one H atom captured in an O vacancy in a-GaSnZnO_x (Ga:Sn:Zn = 1:2:4); HSE06 hybrid DFT (remark: a learned potential made the glass; not checked against measurements; the RPA puts such levels lower in energy; some of its traps are shallow in r2SCAN, and may ionise in a larger cell; at some sites another trap is over 1 eV lower); transition energy E(+1/-1), standard deviation over sites: 0.23 eV; SD of the (+1/-1) CTL over sites, with any downhill hop taken in both charge states: 0.28 eV
Cl adsorbed on clean InP(110), coverage 2.7 nm⁻², removal of one surface atom as InCl(g), in-plane supercell area: 1.47 nm2; HSE06//r²SCAN+rVV10 (remark: not checked against measurements; a rebuilt layer, which a real surface needn't reach; an upper bound); removal energy at the easiest site found, with any ligands taken from the surface: 2.29 eV